First-principles data

| compound | space group | functional | result |
|---|---|---|---|
| Na₂ZnF₄ | #55 | HSE06 | volume per atom 12.3 Å3/atom |
| PbLaO(1 0 1) surface | #129 | r2SCAN | work function φ 3.11 eV |
| La₅InSe₄(3 1 0) surface | #87 | PBEsol | work function φ 2.97 eV |
| Ca₄HfN₄ | #2 | r2SCAN | calculated energy gap 1.63 eV |